Crystal  System  Theory  Remark  Result
Ba-doped Sr4Ti3O10 (Ruddlesden-Popper phase, 4 Sr replaced per 2 formula units)  lowest arrangement found, stress-free, space group Fmm2, the ideal Ruddlesden-Popper cell's axes a ≤ b, single domain at 0 K and fixed strain  PBEsol  the same calculation in r2SCAN+rVV10 missed its lab check; functionals disagree on whether it's polar; seems to include a switch that may be irreversible; the cell is polar, so this may be a frozen ferroelectric's response  secant permittivity along b between ±1 MV/cm 206; change in b-axis polarization from 0 to 1 MV/cm, for the stiffer sign of the field 8.57 μC/cm2; energy stored per unit volume in a 1 MV/cm field along the stiffer of the ±b directions 3.55 J/cm³; induced polarization ΔP at E = 1 MV/cm in the more polarizable sense of b 27.82 μC/cm2; b-axis energy storage density (ESD) at 1 MV/cm in the softer sense 3.80 J/cm³
rutile-type TiO2 with 1 substitutional B on the Ti sublattice and 1 interstitial H per 16-formula-unit cell  lowest arrangement found, stress-free, space group P1, the ideal rutile cell's axes a ≤ b, single domain at 0 K and fixed strain  r²SCAN+rVV10 with PBEsol's Born charges and ε∞  this method missed its lab check; the rutile cell can't hold a distortion that may lower it; the cell is polar, so this may be a frozen ferroelectric's response; undoped rutile TiO2 comes out much too soft  secant permittivity along c between ±1 MV/cm 154; induced dipole moment per unit volume at 1 MV/cm along +c or −c, whichever is dielectrically stiffer 13.42 μC/cm2; electrostatic energy density stored under a c-axis field of 1 MV/cm in the stiffer sense 6.39 J/cm³; polarization change ΔP from 0 to 1 MV/cm along the softer of the ±c directions 13.67 μC/cm2; energy storage density at 1 MV/cm in the softer direction along the c axis 6.53 J/cm³
perovskite SrZrO3 supercell of 8 formula units with 2 Sr replaced by Nd and another 1 Sr removed  lowest arrangement found, stress-free, space group Pm, pseudocubic axes a ≤ b ≤ c, single domain at 0 K and fixed strain  PBEsol  not checked against measurements; the cell is polar, so this may be a frozen ferroelectric's response  dielectric constant along a between fields of ±1 MV/cm 33.6; P(1 MV/cm) − P(0) along a in the stiffer sense 2.86 μC/cm2; energy storage density at 1 MV/cm along the a axis, in the stiffer sense 1.43 J/cm³; field-induced polarization along a at 1 MV/cm (softer sense) 2.91 μC/cm2; energy-storage density W at E = 1 MV/cm (E ∥ a, softer sense) 1.46 J/cm³
rock-salt BaO supercell with 2 of its 16 Ba atoms replaced by Ca  one quasi-random cell, stress-free, space group Fmmm, pseudocubic axes a ≤ b ≤ c, single domain at 0 K and fixed strain  r²SCAN+rVV10 with PBEsol's Born charges and ε∞  not checked against measurements; functionals disagree on whether it's polar; its symmetry isn't settled  secant permittivity along c between ±1 MV/cm 93.0; P_c(E_c = 1 MV/cm) − P_c(0) for a field along c 8.15 μC/cm2; dielectric energy density at an applied field of 1 MV/cm in the c direction 2.10 J/cm³
Sn-doped Sr5Ti4O13 (Ruddlesden-Popper phase, 1 Ti replaced per 2 formula units)  stress-free, space group C2, the ideal Ruddlesden-Popper cell's axes a ≤ b, single domain at 0 K and fixed strain  LDA  the same calculation in r2SCAN+rVV10 missed its lab check; functionals disagree on whether it's polar; its symmetry isn't settled  dielectric constant along a between fields of ±1 MV/cm 111; ΔP_a at E = 1 MV/cm 9.76 μC/cm2; energy stored per unit volume at 1 MV/cm in the a direction 4.21 J/cm³
perovskite CaTiO3 with 1 K at Ca sites and 1 Nb at Ti sites among 8 formula units  one quasi-random cell, stress-free, space group P1, pseudocubic axes a ≤ b ≤ c, single domain at 0 K and fixed strain  r²SCAN+rVV10 with PBEsol's Born charges and ε∞  this method missed its lab check; the perovskite cell's tilts and polarity may come from its cation order; the cell is polar, so this may be a frozen ferroelectric's response; r2SCAN+rVV10 overestimates undoped CaTiO3's permittivity  dielectric constant along a between fields of ±1 MV/cm 174; P(1 MV/cm) − P(0) along a in the stiffer sense 11.51 μC/cm2; energy storage density at 1 MV/cm along the a axis, in the stiffer sense 4.86 J/cm³; field-induced polarization along a at 1 MV/cm (softer sense) 19.08 μC/cm2; energy-storage density W at E = 1 MV/cm (E ∥ a, softer sense) 7.35 J/cm³
perovskite (SrZrO3)_8 cell with Y occupying 1 and Ta occupying 1 of the Zr positions  lowest arrangement found, stress-free, space group P-1, pseudocubic axes a ≤ b ≤ c, single domain at 0 K and fixed strain  LDA  not checked against measurements  dielectric constant along a between fields of ±1 MV/cm 41.8; ΔP_a at E = 1 MV/cm 3.62 μC/cm2; energy stored per unit volume at 1 MV/cm in the a direction 1.82 J/cm³
superlattice of alternating (001) layers of perovskite BaTiO3 and BaZrO3  2 and 2 cation planes in turn, stress-free, space group Pnc2, pseudocubic axes a ≤ b, single domain at 0 K and fixed strain  PBEsol  the same calculation in r2SCAN+rVV10 missed its lab check; the cell is polar, so this may be a frozen ferroelectric's response  k value normal to the layers between fields of ±1 MV/cm 60.2; polarization change ΔP_⊥ under 1 MV/cm applied normal to the layers 5.25 μC/cm2; energy stored per unit volume at 1 MV/cm along the layer normal 2.59 J/cm³